According to r2SCAN, TaFe3B2 (P6/mmm) has a g(E$_F$) of 0.45 per eV per atom.